Computed values

- HfGeO4 (hafnium germanate) in No. 65: DFT-r2SCAN calculated min. direct gap 2.259 eV
- AgCdPS4 in No. 82: TASK hole effective mass m_h* harmonically averaged over directions 0.854 m0
- NiAs-type zirconium monotelluride: MS2 density of electronic states g(E) within roughly 0.2 eV on either side of the Fermi level 0.384 states/eV per atom
- C9H4Cl3IO in No. 2: HSE06+D3(BJ) calculated energy gap 4.4 eV
- SrPtZn4 in No. 187: DFT-HSE06 calculated energy gap 0.0 eV
- Ti3InO in No. 63: MACE-MPA-0 (machine-learned potential) V/N 15 Å³ per atom
- In2Al5P5Sb2 in No. 160: DFT-HSE06 calculated min. direct gap 1.107 eV
- Al5GaP5As in No. 25, [001]–[010] shear strain: +2.25%: DFT-PBEsol average electron effective mass 0.32 m0